First-principles data

## cubic diamond (C), substitutional cobalt impurity
HSE06 results
Co–C nearest-neighbour bond length for charge +1: 1.72 Å
Co displacement from the ideal lattice site, charge state +1: 0.02 Å
Co–C nearest-neighbour bond length for charge 0: 1.73 Å
Co displacement from the ideal lattice site, charge state 0: 0.09 Å
Co–C nearest-neighbour bond length for charge -1: 1.74 Å
Co displacement from the ideal lattice site, charge state -1: 0.05 Å

## β-SiC, cobalt incorporated on the silicon sublattice
r2SCAN results
Co–C nearest-neighbour bond length for charge 0: 1.91 Å
Co displacement from the ideal lattice site, charge state 0: 0.03 Å